compound & symmetry & system & theory & remark & quadrupole coupling eQVzz/h of ²⁵Mg [MHz] & field-gradient asymmetry η & net spin on the atom (in its Voronoi cell) [electrons] \\
\hline
MgO & Fm-3m & Na on Mg's site next to interstitial H, charge -1, spin 1/2, about C3v symmetry, nucleus: Mg with 6 O at 2.05 to 2.11 Å, 3.55 Å from the atom with the most spin, mean of 3 alike & HSE06 & this charge is never the stable one & -2.66 & 0.13 & 0.002 \\